Within r²SCAN, orthorhombic CZGS is found to have a principal EFG component Vzz at the Cu site of -1.74 ×10²¹ V/m², an EFG asymmetry (Cu) of 0.71, a magnitude of CQ(Cu) of 9.27 MHz, a highest Cu NQR frequency of 5.01 MHz, a principal EFG component Vzz at the Zn site of 1.11 ×10²¹ V/m² and an EFG asymmetry (Zn) of 0.43.
Within r²SCAN, LiYb2InGe2 (space group Pnma) is found to have a mean atoms-in-molecules (AIM) basin volume for Li of 3.7 Å³, a mean atoms-in-molecules (AIM) basin volume for Yb of 18.0 Å³, a mean atoms-in-molecules (AIM) basin volume for In of 24.9 Å³ and a mean atoms-in-molecules (AIM) basin volume for Ge of 32.4 Å³.
Within r2SCAN+rVV10 shifted to the HSE06 gap, K3Y2NpS6 (space group C2/m) is found to have a refractive index at 589 nm nearly normal to the ab plane of 2.17, a refractive index at 589 nm in a direction 29° from the b axis of 2.42 and a n (λ = 589 nm, E at 28° to a) of 2.65.
Within r²SCAN, Zr12TaIn3 (space group P4/mmm) is found to have a D(EF) of 0.90 per eV per atom.
Within r²SCAN, RuIr3Si2 (space group Pmc2_1) is found to have an unscreened Drude ħω_p of 2.95 eV, a lowest of the three principal unscreened plasma energies of 2.73 eV, a solar absorptivity of the opaque material of 43 %, a fraction of daylight transmitted by a 10-nm-thick film of 18 %, a spectral width of the indefinite-permittivity range of 0.00 eV and a mean imaginary dielectric constant ε₂ due to interband transitions at wavelengths of 800 to 2500 nm of 38.
Co2Ni7Pt2 (space group C2/m) was studied in r²SCAN, where its Ni–Ni nearest-neighbor distance equals 2.40 angstrom, its nearest-neighbour bond length d(Co–Ni) equals 2.41 angstrom and its nearest-neighbour bond length d(Ni–Pt) equals 2.51 angstrom.
Within r²SCAN, Zr2TaNbGe2 (space group Immm) is found to have a resistivity–mean free path product along the worst axis of 21.1 ×10⁻¹⁶ Ω m².
Within r2SCAN shifted to the HSE06 gap+SOC, K6Po2O (space group P-3m1) is found to have a n(0) of 2.08, an optical dielectric constant of 4.33, an index of refraction at 589 nm of 2.32, a long-wavelength Δn of 0.016, a birefringence at a wavelength of 589 nm of 0.039 and a photon energy hν at the 1 per micron onset of direct absorption of 1.78 eV.
Within r²SCAN, CuZn13 (space group C2/m) is found to have a mean atomic volume of 14.1 Å3/atom.
Ni2HfGeO6 (space group R3) was studied in r2SCAN+U, where its B/G ratio equals 2.07, its longitudinal speed of sound equals 6.89 km s⁻¹, its transverse sound velocity equals 3.74 km s⁻¹, its Debye velocity equals 4.17 km s⁻¹, its Debye temp. equals 570 K and its minimum phonon thermal conductivity equals 1.7 W/m·K.
CoAsO4 (space group C2/m) was studied in r2SCAN+U+rVV10, where its bulk modulus B0 equals 89 GPa.
ScPt (space group Cmcm) was studied in r²SCAN, where its Sc 3d partial density of states at the Fermi level per eV per Sc atom equals 0.58 and its Pt 5d partial density of states at the Fermi level per eV per Pt atom equals 0.11.